Simulation summary

Task: estimate the TASK result for a sheet of ZrSe2I2.
Answer: ionization potential 6.1 eV

Q: What does HSEsol give for the (110) surface of Cd2SeTe (I-42d) (6.7 Å film)?
A: The ionization potential is 6.0 eV.

Task: estimate the DFT (r2SCAN) result for the (001) face of monoclinic GaVO4 (gallium vanadate) (C2/m, No. 12) (film thickness 6.2 Å).
Answer: ionization potential 7.2 eV

Task: estimate the DFT-PBEsol result for the (11-20) surface of K2Na2HgAs2 (R-3m) (13.3 Å film).
Answer: ionization potential 3.2 eV

Task: estimate the mBEEF result for hexagonal Sr-Hg-Pb compound SrHgPb(11-20) (P63mc, No. 186) (film thickness 10.0 Å).
Answer: ionization potential 3.5 eV

Task: estimate the DFT (LDA) result for monoclinic FePSe(001) (P21/c, No. 14) (film thickness 10.6 Å).
Answer: ionization potential 5.3 eV

Task: estimate the vdW-DF-C09 result for the (110) surface of BaScAgS2Se (Cmcm) (3.8 Å film).
Answer: ionization potential 4.2 eV

Q: What does AM05 give for rhombohedral InGa3PAs3(11-20) (R3m, No. 160) (film thickness 10.1 Å)?
A: The ionization potential is 4.9 eV.

Task: estimate the DFT-PBEsol result for a neutral Zr antisite on the Sn site in a sheet of zirconium titanium tin sulfide ZrTiSnS6 (supercell size: 36 atoms).
Answer: ionization potential 6.3 eV

Task: estimate the hybrid DFT (HSE06) result for orthorhombic Cu2SnSSe2(110) (Cmc21, No. 36) (film thickness 17.6 Å).
Answer: ionization potential 5.7 eV

Q: What does HSE12s give for the (100) surface of MgCd2Hg2Te5 (Imm2) (9.2 Å film)?
A: The ionization potential is 5.7 eV.

Q: What does DFT-PBEsol give for the (10-11) surface of CaMg2P2O8 (P-3) (7.7 Å film)?
A: The ionization potential is 6.6 eV.

Task: estimate the DFT-PBEsol result for the (001) face of orthorhombic Sc2S3 (scandium sesquisulfide) (Fddd, No. 70) (film thickness 10.9 Å).
Answer: ionization potential 5.5 eV

Q: What does MS-PBEl give for triclinic InSb2Se(010) (P-1, No. 2) (film thickness 7.0 Å)?
A: The ionization potential is 4.7 eV.

Q: What does hybrid DFT (HSE06) give for tetragonal Ag2AlBSe4(100) (I-4, No. 82) (film thickness 8.6 Å)?
A: The ionization potential is 6.0 eV.

Task: estimate the r2SCAN+rVV10 result for monoclinic BaCF(010) (C2/m, No. 12) (film thickness 6.5 Å).
Answer: ionization potential 4.0 eV